Simulation summary

DFT-r2SCAN run on Al₃Ga₂P₄As(010) (space group Cm), t_film = 7.8 Å finished: electron affinity = 4.25 eV
PBE+D3(BJ) run on Cu₂TeS₂Se₂ (space group Fmm2), nanosheet, 2 monolayers (remark: doubtful) finished: electron affinity = 5.27 eV
DFT-r2SCAN run on strontium copper antimonide (SrCu₂Sb₂) (space group P4/nmm), neutral Sb vacancy defect (4-fold site), simulation box of 30 atoms finished: density of states within about 0.4 eV of the Fermi level = 0.266 states/eV per atom
r²SCAN+rVV10 run on B2 GaCo(110) (space group Pm-3m), t_film = 8.2 Å (remark: doubtful: it includes the strain energy of another functional's geometry) finished: surface energy = 2.04 J/m²
DFT-PBE run on 2H-SiC (space group P6₃mc) finished: theoretical smallest direct gap = 3.942 eV; vs lab value: SiC (3C, F-43m): smallest direct gap = 6.0 eV (298 K)
PW91 run on TaC, (11-20) film, about 8 Å thick finished: theoretical band gap = 0.00 eV
DFT-r2SCAN run on TiCaO₂Te(11-20) (space group P3m1), t_film = 3.7 Å finished: ionization energy = 4.95 eV
rev-vdW-DF2 run on Sn3Ge5S3Se5 (space group Pm) finished: volume = 24.0 Å³ per atom
DFT-PBEsol run on rubidium manganese telluride (RbMnTe₂) (space group I-4m2), (100) slab, t_film = 8.6 Å finished: work function = 4.02 eV
DFT-PBE run on Lu (space group P6₃/mmc) finished: density of states within about 0.2 eV of the Fermi level = 1.717 states/eV per atom, mean Fermi velocity = 2.925 10⁵ m/s
DFT-PBE run on lithium platinum fluoride (LiPtF₆) (space group R-3) finished: density of states within about 0.4 eV of the Fermi level = 0.601 states/eV per atom
SevenNet-0 (machine-learned potential) run on NbTaCN (space group Pm), substitutional W impurity at the Nb site (site 3 of 3), 1-in-6 replacement finished: substitution energy = 2.01 eV
DFT-PBE run on zirconium titanium hydride (ZrTiH₂) (space group P-4m2), neutral H vacancy defect (next to 4 Ti), simulation box of 32 atoms finished: density of states within about 0.4 eV of the Fermi level = 0.648 states/eV per atom
DFT-PBE run on ZnTiO3 (space group Pna21), (010) surface, 7.6 Å film finished: ionization energy = 7.06 eV
DFT-PBE run on Pt2Mo-type Ni₂V(001) (space group Immm), t_film = 11.3 Å (remark: doubtful: it includes the strain energy of another functional's geometry) finished: surface energy = 2.67 J/m²
DFT-PBEsol run on Al₂GaPAs₂(11-20) (space group P3m1), t_film = 4.0 Å finished: ionization energy = 5.62 eV
DFT-PBEsol run on cadmium tin phosphide (CdSnP₂) (space group P3m1), (11-20) slab, t_film = 6.2 Å finished: mean distance to the nearest neighbour = 2.474 Å, distance between the film's outermost nuclei = 4.725 Å, shortest distance between two atoms = 2.401 Å
PET-MAD-S 1.6 (machine-learned potential) run on In₅AlN₂As₃Sb (space group P1) finished: bulk modulus = 71 GPa
MACE-MPA-0 (machine-learned potential) run on lithium tantalum niobium oxide (Li₂TaNbO₆) (space group R-3) finished: formation energy = -2.74 eV per atom
PET-OMAD-S (machine-learned potential) run on Sn₃GeSi₂(010) (space group Imm2), hydrogen-terminated film, 8.6 Å thick finished: surface energy relative to the bulk and H2 molecules = 0.343 J/m²
PET-MAD-S 1.6 (machine-learned potential) run on intermetallic LiIn(110) (space group Pm-3m), t_film = 18.9 Å finished: surface energy = 0.51 J/m²
PET-OMat-S (machine-learned potential) run on titanium vanadium silicide (TiVSi₂) (space group Cmmm) finished: volume = 13.8 Å³ per atom
rev-vdW-DF2 run on copper lead oxide (CuPbO₂) (space group P4mm), nanosheet, 1-layer (remark: doubtful) finished: work function = 5.51 eV
DFT-PBEsol run on BaSrMgTeO6 (space group F-43m), neutral Te vacancy, 40-atom cell, from the pure elements (remark: doubtful) finished: formation energy = 14.05 eV